Simulation summary

We ran r2SCAN on CuAu₃ (#123) and found that its elastic constant (C11) is 190 GPa, its elastic constant (C12) is 135 GPa, its elastic constant (C13) is 147 GPa, its elastic constant (C33) is 160 GPa, its elastic constant (C44) is 34.7 GPa and its elastic constant (C66) is 24.4 GPa. We ran r2SCAN on ZnP3O9 (Cc) and found that its elastic constant (C46) is -5.7 GPa. When ZrPdZnIn (F-43m) is calculated with r2SCAN, the elastic constant (C11) is 147 GPa, the elastic constant (C12) is 119 GPa and the elastic constant (C44) is 66.1 GPa. When K4MnMo3O12 (P-1) is calculated with r2SCAN+U, the elastic constant (C44) is 19.5 GPa, the elastic constant (C55) is 11.6 GPa, the elastic constant (C66) is 13.4 GPa, the elastic constant (C14) is 5.5 GPa, the elastic constant (C15) is -3.8 GPa and the elastic constant (C16) is 2.5 GPa. We ran r2SCAN on Al₂Ge₂O₇ (#15) and found that its elastic constant (C11) is 143 GPa, its elastic constant (C12) is 74.3 GPa, its elastic constant (C13) is 78.2 GPa, its elastic constant (C22) is 248 GPa, its elastic constant (C23) is 93.3 GPa and its elastic constant (C33) is 256 GPa. We ran r2SCAN+U on Rb2UBr6 (P21/c) and found that its elastic constant (C46) is 0.5 GPa. We ran r2SCAN on Au3Sn2Ge2 (C2/m) and found that its elastic constant (C11) is 100 GPa, its elastic constant (C12) is 42.7 GPa, its elastic constant (C13) is 52.6 GPa, its elastic constant (C22) is 117 GPa, its elastic constant (C23) is 84.2 GPa and its elastic constant (C33) is 105 GPa. We ran r2SCAN on L12 Co₃Pt and found that its elastic constant (C11) is 273 GPa, its elastic constant (C12) is 176 GPa and its elastic constant (C44) is 163 GPa. We ran r2SCAN on AlB12C2 (Cm) and found that its elastic constant (C11) is 498 GPa, its elastic constant (C12) is 55.7 GPa, its elastic constant (C13) is 93.4 GPa, its elastic constant (C22) is 574 GPa, its elastic constant (C23) is 99.9 GPa and its elastic constant (C33) is 534 GPa. We ran r2SCAN+U on KCoPO₄·H₂O (#7) and found that its elastic constant (C46) is 2.3 GPa. When CaV₂O₄ (#70) is calculated with r2SCAN+U, the elastic constant (C11) is 116 GPa, the elastic constant (C12) is 145 GPa, the elastic constant (C13) is 134 GPa, the elastic constant (C22) is 202 GPa, the elastic constant (C23) is 152 GPa and the elastic constant (C33) is 236 GPa. We ran r2SCAN on TiRh₅In₄ (#123) and found that its elastic constant (C11) is 243 GPa, its elastic constant (C12) is 129 GPa, its elastic constant (C13) is 165 GPa, its elastic constant (C33) is 186 GPa, its elastic constant (C44) is 85.1 GPa and its elastic constant (C66) is 78.9 GPa.